amorphous InGaZnO4, In atom (bonded to 5 O; 3.04 Å from the defect) at interstitial H (charge -1; as a hydroxyl; nearest metals Ga at 2.5 Å, Zn at 2.7 Å, In at 3.0 Å, In at 3.2 Å and Zn at 3.6 Å) / DFT-r2SCAN (remark: such values missed their lab check, which had only other elements; a learned potential made the glass; metals trap two of the electrons, and in HSE06 such forms are almost never as stable as charge +1; includes a lasting rearrangement of the glass) / quadrupole coupling C_Q of ¹¹⁵In -354 MHz / field-gradient asymmetry η 0.52